Computed values

BEEF-vdW run on Zr5Sb3P (P63/mcm), neutral N_i, 36-atom host supercell, chemical potentials taken from the elemental phases (remark: doubtful: it includes the strain energy of another functional's geometry) finished: formation energy = 0.72 eV
DFT (r2SCAN) run on palladium silver thallium chloride (PdAgTl2Cl6) (Fm-3m), neutral Va_Ag, 40-atom host supercell, chemical potentials taken from the elemental phases finished: formation energy = 0.46 eV
r²SCAN+rVV10 run on chromium gallium carbide (Cr3GaC2) (P63/mmc), neutral Va_Cr (6-fold site), 48-atom host supercell, chemical potentials taken from the elemental phases finished: formation energy = 2.81 eV
DFT (PBEsol) run on WTa4C2N3 (P3m1), neutral Va_N (site 3 of 3), 40-atom host supercell, chemical potentials taken from the elemental phases finished: formation energy = 4.52 eV
hybrid DFT (HSE06) run on zirconium sulfide (Zr3S) (P1), neutral S_i, 32-atom supercell, S-rich conditions (remark: doubtful: it includes the strain energy of another functional's geometry) finished: formation energy = -0.66 eV
DFT (r2SCAN) run on ordered Mg0.5Cd0.25Hg0.25Te (Amm2), neutral Va_Mg, 32-atom host supercell, chemical potentials taken from the elemental phases finished: formation energy = 4.04 eV
hybrid DFT (HSE06) run on MgCu2O4 (Imma), neutral Li interstitial, 28-atom cell, from the pure elements (remark: doubtful: it includes the strain energy of another functional's geometry) finished: formation energy = -5.73 eV
MACE-MPA-0 (machine-learned potential) run on MgRh2Ni intermetallic (I-4m2), neutral N_i, 32-atom host supercell, chemical potentials taken from the elemental phases finished: formation energy = 0.12 eV